We ran SOGGA11 on Ag substituting for Co in C15 TiCo2 [Fd-3m] (1 in 16) and found that its electronic density of states near the Fermi level (within about 0.4 eV) is 1.602 states/eV per atom.